First-principles data

| Crystal | Symmetry | Method | Formation energy [eV per atom] |
|---|---|---|---|
| orthorhombic Cd₃ZnSe₂Te₂ | No. 38 | r2SCAN+rVV10 | -0.60 |